First-principles data

Task: estimate the r2SCAN+rVV10 result for AlGeSe (space group R-3m) (remark: the crystal is unstable).
Answer: energy to give off solid Se 1.73 eV per Se atom